Compound; Space group; System; Functional; Remark; Result
LaY2In3; P4/mmm; (110) surface, 10.6 Å film; GGA-PBEsol; -; specific surface energy 0.98 J/m2
tetragonal As4Ba2Cu3Mg; #115; C(i)[0], 30-atom supercell; r²SCAN; -; density of states N(E) averaged over approximately E_F ± 0.4 eV 0.282 states/eV per atom
tetragonal O4VW; #113; (001) surface plane, 11.1 Å thick film; rMS-RPBEl; doubtful: it includes the strain energy of another functional's geometry; specific surface energy 0.87 J/m2
triclinic Cu13O26Sc11Ti2; #1; long dopant–dopant distance; HSE; doubtful: it includes the strain energy of another functional's geometry; E_int of the pair (< 0 for attraction) -0.082 eV
Mg6SeS5; Pm; -; r²SCAN; -; electron effective mass 0.27 m_e
monoclinic GaIn5N4Sb2; #8; -; optB88-vdW; -; density of states N(E) averaged over approximately E_F ± 0.4 eV 0.157 states/eV per atom
Ru5PdGa6; C2/m; Cd substituting for Ga (next to 6 Ga, 1 Pd and 7 Ru), 1 in 12; HSE; -; density of states N(E) averaged over approximately E_F ± 0.4 eV 0.389 states/eV per atom
tetragonal BaGe2Sn2; #139; Ge(Sn)[0], 25-atom supercell; HSE12; -; density of states N(E) averaged over approximately E_F ± 0.4 eV 0.314 states/eV per atom
trigonal Ag2Ge2LaSr; #164; -; PET-OMAD-S (machine-learned potential); doubtful: it relaxed to a cell whose proportions differ from the given one's by over 8%; "shear modulus (VRH average) 33.05 GPa; Young's modulus (Voigt–Reuss–Hill average) 83.29 GPa; elastic constant C11 132.2 GPa; elastic constant C12 43.74 GPa; elastic constant C13 34.00 GPa; elastic constant C33 66.04 GPa"
monoclinic Al9Ga15P2S10Se12; #8; small pair separation; PBEsol+D3(BJ); doubtful: it includes the strain energy of another functional's geometry; E_int of the pair (< 0 for attraction) -1.024 eV
hexagonal HfTiZr7; #187; -; AM05; -; V/N 21.5 A^3/atom
tetragonal As3Ba4PRu4; #107; -; GGA-PBEsol; -; "density of states N(E) averaged over approximately E_F ± 0.4 eV 0.689 states/eV per atom; shear modulus (VRH average) 20.36 GPa; Young's modulus (Voigt–Reuss–Hill average) 50.50 GPa; Γ-point frequency of the computational cell's topmost phonon branch 364.7 cm-1; mixing energy relative to BaRuP and BaRuAs in the P4/nmm structure 0.826 meV atom⁻¹; Poisson's ratio (Voigt–Reuss–Hill average) 0.240"
Ag5Al; Pmmn; -; HSE; doubtful; density of states N(E) averaged over approximately E_F ± 0.4 eV 0.266 states/eV per atom
orthorhombic ordered Ta0.1875Nb0.8125; #38; Sc(Ta) (next to 6 Nb and 2 Ta), 1 out of 6; r²SCAN; -; "length of lattice vector a 6.618 Å; cell parameter along the b axis 9.365 Å; c 9.372 Å; average of the 8 shortest interatomic distances from the doping site 2.926 Å; per-atom volume change ΔV/V_0 0.687 %"
Ba3YSb3; C2/c; Sr substituting for Ba (4-fold site), 1 in 12; B3LYP; -; "calculated maximum gap around the Fermi energy 1.312 eV; calculated energy of the lowest unoccupied state relative to the highest occupied state 1.312 eV"
orthorhombic BaCaCoNNa; #74; -; r²SCAN; -; density of states N(E) averaged over approximately E_F ± 0.4 eV 0.539 states/eV per atom